DFT results

AlMe2Cl adsorbed on the bare Nb(110) surface, associative (non-dissociative) adsorption at 0.81 nm⁻²
functional: rev-vdW-DF2
remark: at best metastable, as a reacted form is lower in r2SCAN+rVV10
shortest Cl(adsorbate)-Nb(surface) bond length: 2.51 angstrom